Calculations on the (010) face of CaZrCo4Si4 (space group C2/m) (7.6 Å film) with GGA-PBEsol yield an electron work function of 4.33 eV.

With PBE+D3(BJ), we obtain for a sheet of NbWS4 (space group Pm) (2 layers) an electron work function of 5.91 eV.

Calculations on the (001) surface of NiSeS (space group P21/c) (11.4 Å film) with optB88-vdW yield an electron work function of 5.12 eV.

With GGA-PBE, we obtain for the (100) face of HfNi2Si2 (space group I4/mmm) (3.8 Å film) an electron work function of 4.42 eV.

Calculations on the (110) face of MoReS2Te2 (space group Imm2) (5.0 Å film) with GGA-PBEsol yield an electron work function of 4.77 eV.

Calculations on the (11-20) face of Si2CGe (space group P3m1) (5.1 Å film) with r²SCAN yield an electron work function of 5.18 eV.

Calculations on the (001) face of rutile vanadium dioxide (space group P42/mnm) (5.6 Å film) with GGA-PBEsol yield an electron work function of 4.85 eV. Experiment gives VO2 (P21/c) a work function of 4.81 eV.

With vdW-DF, we obtain for the (010) face of PtPdSi2 (space group Pmn21) (11.1 Å film) an electron work function of 4.86 eV.

With r²SCAN, we obtain for the (100) face of Co3Pd (space group Imm2) (5.1 Å film) an electron work function of 4.44 eV.

With r²SCAN, we obtain for the (10-10) face of hexagonal close-packed technetium (9.4 Å film) an electron work function of 4.46 eV. Experiment gives Tc (P63/mmc) a work function of 4.58 eV (polycrystal).

Calculations on the (0001) face of dhcp aluminum (6.9 Å film) with r²SCAN yield an electron work function of 3.96 eV. Experimentally, Al (Fm-3m) has a work function of 4.24 eV (298 K, contact potential difference).

With r²SCAN, we obtain for the (100) face of ScAu2 (space group I4/mmm) (7.0 Å film) an electron work function of 3.81 eV.

Calculations on the (110) face of cobalt monogermanide (CoGe) (space group Pm-3m) (8.2 Å film) with GGA-PBEsol yield an electron work function of 4.69 eV.

Calculations on the (001) face of ordered Zr0.2Ti0.8N (space group Immm) (15.2 Å film) with GGA-PBEsol yield an electron work function of 3.06 eV.

Calculations on the (110) face of ordered Mg0.8Cd0.2Ag (space group P4/mmm) (4.8 Å film) with r2SCAN+rVV10 yield an electron work function of 3.94 eV.

Calculations on the (100) face of Ta2NbC3 (space group C2/m) (13.3 Å film) with r²SCAN yield an electron work function of 3.48 eV.

Calculations on a sheet of C (space group Fmmm) (4 layers) with rVV10 yield an electron work function of 4.39 eV. When C (graphene) is measured, the work function is 4.56 eV (monolayer, one layer, transferred onto Al2O3/Al foil, KPFM).

Calculations on the (110) surface of LiSc (space group P4/mmm) (12.5 Å film) with AM05 yield an electron work function of 2.40 eV.

With GGA-PBE, we obtain for the (110) face of Ta2CuAl (space group Pmmm) (7.0 Å film) an electron work function of 4.50 eV.

Calculations on the (110) face of TiCoCuAl (space group P4mm) (5.9 Å film) with RPBE yield an electron work function of 3.75 eV.

Calculations on the (001) face of Te11Se (space group C2) (17.7 Å film) with revPBE yield an electron work function of 3.81 eV.

Calculations on the (100) face of Co2NiSi6 (space group Immm) (5.7 Å film) with GGA-PBEsol yield an electron work function of 4.80 eV.

Calculations on a sheet of TiOBr (space group Pmmn) (1 layer) with PBE+D3(BJ) yield an electron work function of 4.77 eV.

Calculations on a thin film exposing the (0001) face of ScHf3 (about 10 Å thick, with Ta for the outermost Hf) with GGA-PBE yield an electron work function of 3.79 eV.

With r2SCAN+SOC, we obtain for the (010) face of ordered W0.5Mo0.5GeSi (space group Amm2) (4.6 Å film) an electron work function of 4.50 eV.

Calculations on the (110) surface of V5S4 (space group I4/m) (6.3 Å film) with GGA-PBEsol yield an electron work function of 3.67 eV.

With vdW-DF-cx, we obtain for the (11-20) face of AlCu (space group P-6m2) (9.7 Å film) an electron work function of 3.96 eV.

Calculations on the (11-20) face of tungsten phosphide (WP) (space group P-6m2) (11.2 Å film) with GGA-PBEsol yield an electron work function of 4.76 eV.

Calculations on I at the Te position (I_Te) (next to 1 Bi and 2 Sb) in a sheet of ordered BiSbSe0.5Te2.5 (10% I) with GGA-PBE (remark: doubtful) yield an electron work function of 4.25 eV.

Calculations on the (100) surface of β-Sn (space group I41/amd) (11.9 Å film) with revPBE yield an electron work function of 3.92 eV. In the lab, the (100) surface of Sn (I41/amd) shows a work function of 4.4 eV ((100) face).

Calculations on a sheet of VSnSe4 (space group C2/m) (1 layer) with r2SCAN+rVV10 yield an electron work function of 5.78 eV.

Calculations on the (0001) face of C40 niobium digermanide (4.5 Å film) with PBE+rVV10L yield an electron work function of 4.34 eV.